Simulation summary

bare RuAl(110) surface, surface Ru atom (bonded to 6 Al and 4 Ru, and to Si and Cl of the adsorbate; 0.2 Å above the adsorbate-free surface's top heavy atom; one of 2 alike) beside reacted SiMe2Cl2 (split into C2H6Si (on Ru) and 2 × Cl (on Al and Ru)), coverage 1.00 per nm² / r²SCAN ΔSCF on r²SCAN+rVV10 geometries (remark: its lab check passed, but had no case like this; other products may be lower) / Ru 3d5/2 BE shift from the substrate signal 0.28 eV / initial-state Ru 3d5/2 chemical shift referenced to the substrate signal 0.28 eV / final-state (screening) contribution to the Ru 3d5/2 binding energy shift from the substrate line 0.00 eV